{"formula": "Pt2Sr3O6", "sg": "C2/c", "xc": "r2SCAN", "elastic tensor component C46 [GPa]": 3.3}
{"formula": "KRbTe2", "sg": "P-62m", "xc": "r2SCAN+rVV10", "elastic tensor component C11 [GPa]": 24.0, "elastic tensor component C12 [GPa]": 13.5, "elastic tensor component C13 [GPa]": 8.9, "elastic tensor component C33 [GPa]": 23.5, "elastic tensor component C44 [GPa]": 8.5}
{"formula": "Sr3PtIn", "sg": "C2/m", "xc": "r2SCAN", "elastic tensor component C46 [GPa]": -3.4}
{"formula": "KI2", "sg": "C2/m", "xc": "r2SCAN+rVV10", "elastic tensor component C46 [GPa]": 0.6}